Simulation summary

[DFT (PBEsol)] Zr5Ir3 (P63/mcm), Hf substituting for Zr (8-fold site), 1 in 20: N(E) within ~0.4 eV of EF = 0.845 states/eV per atom
[DFT-LDA] Sc3S4 (Cmmm), P substituting for S (4-fold site), 25% P: N(E) within ~0.4 eV of EF = 0.270 states/eV per atom
[HSE06 hybrid DFT] YPd6Zn5 (Cmmm): N(E) within ~0.4 eV of EF = 0.239 states/eV per atom
[HSE06 hybrid DFT] Mg4Rh7As6 (Im-3m): N(E) within ~0.4 eV of EF = 0.254 states/eV per atom
[HSEsol] HfNb2TiO8 (Pm): N(E) within ~0.4 eV of EF = 0.154 states/eV per atom
[HSE06 hybrid DFT] AlB2-type ZrB2, bromine dopant on a boron site (BrB), 1 of 16 replaced: N(E) within ~0.4 eV of EF = 0.158 states/eV per atom
[r2SCAN meta-GGA] orthorhombic La2CuO4, cadmium dopant on a lanthanum site (CdLa), 1 of 8 replaced (remark: doubtful: the average over energy may be far from the value at the Fermi level itself, and can even change the other way): N(E) within ~0.4 eV of EF = 0.152 states/eV per atom
[HSEsol] BaCa2LaAg4 (R-3m), neutral lanthanum-on-silver antisite (LaAg) (next to 6 Ag, 3 Ba, 4 Ca and 1 La), 32 atoms/cell: N(E) within ~0.4 eV of EF = 0.604 states/eV per atom
[DFT-LDA] Ag4Au4Ga2Sb (C2/m) (remark: doubtful: the k-mesh, or the interpolation on it, may be too coarse): N(E) within ~0.4 eV of EF = 0.289 states/eV per atom
[DFT (PBEsol)] ZrIrAs (P31m), silicon dopant on an arsenic site (SiAs) (next to 3 Ir and 6 Zr), 1 of 9 replaced (remark: doubtful: the average over energy may be far from the value at the Fermi level itself, and can even change the other way): N(E) within ~0.4 eV of EF = 0.593 states/eV per atom
[DFT-LDA] BaMg2Ga6 (Immm), indium dopant on a gallium site (InGa) (3-fold site), 1 of 24 replaced: N(E) within ~0.4 eV of EF = 0.330 states/eV per atom
[DFT (PBEsol)] A-site-ordered perovskite YCr4Cu3O12, neutral yttrium-on-copper antisite (YCu), 40 atoms/cell: N(E) within ~0.4 eV of EF = 0.383 states/eV per atom, electron spin polarization in an energy window around EF = 83.31 %, M_tot per cell = 14 Bohr magnetons, maximum local spin moment = 1.805 Bohr magnetons
[r2SCAN meta-GGA] Sc3Pt4In (R-3m), neutral vacancy on the scandium sublattice (VSc) (14-fold site), 32 atoms/cell: N(E) within ~0.4 eV of EF = 0.481 states/eV per atom
[mBEEF] TaW3S7Te (P1), Br substituting for S (site 3 of 7), 1 in 14: N(E) within ~0.4 eV of EF = 0.207 states/eV per atom
[r2SCAN meta-GGA] Ta2IrGa3 (P63/mmc) (remark: doubtful: the average over energy may be far from the value at the Fermi level itself, and can even change the other way): N(E) within ~0.4 eV of EF = 0.468 states/eV per atom
[DFT (PBEsol)] TaNi6Cu5 (P2/m): N(E) within ~0.4 eV of EF = 0.659 states/eV per atom, VRH shear modulus G = 76.76 GPa, VRH-averaged elastic modulus E = 204.8 GPa, VRH Poisson's ratio = 0.334, polycrystalline longitudinal elastic wave velocity vl = 5.435 km s⁻¹, transverse elastic wave velocity in the polycrystal = 2.713 km s⁻¹
[BEEF-vdW] Ag2Cu3 (P4/nmm), zinc dopant on a silver site (ZnAg) (13-fold site), 1 of 16 replaced: N(E) within ~0.4 eV of EF = 0.302 states/eV per atom
[r²SCAN+rVV10] HfTe3 (P21/m), sodium dopant on a hafnium site (NaHf), 1 of 8 replaced: N(E) within ~0.4 eV of EF = 0.338 states/eV per atom
[r2SCAN meta-GGA] VNiSi (P3m1), As substituting for Si (next to 4 Ni), 1 in 12: N(E) within ~0.4 eV of EF = 0.629 states/eV per atom, electron spin polarization in an energy window around EF = 14.23 %, M_tot per cell = 8.445 Bohr magnetons, maximum local spin moment = 1.064 Bohr magnetons
[DFT (PBEsol)] ZrPtIn (F-43m): N(E) within ~0.4 eV of EF = 1.221 states/eV per atom
[HSE06 hybrid DFT] Mn2Fe9Co (P-6m2) (remark: not the ground state): N(E) within ~0.4 eV of EF = 0.475 states/eV per atom, electron spin polarization in an energy window around EF = -49.68 %, maximum local spin moment = 3.947 Bohr magnetons
[optB88-vdW] V6IrAl (Pm-3): N(E) within ~0.4 eV of EF = 0.981 states/eV per atom
[DFT-LDA] Au13In3 (P-6m2) (remark: doubtful): N(E) within ~0.4 eV of EF = 0.283 states/eV per atom
[DFT (PBEsol)] Co2Pt3Cu3 (R3m): N(E) within ~0.4 eV of EF = 0.946 states/eV per atom, electron spin polarization in an energy window around EF = -38.56 %, maximum local spin moment = 1.813 Bohr magnetons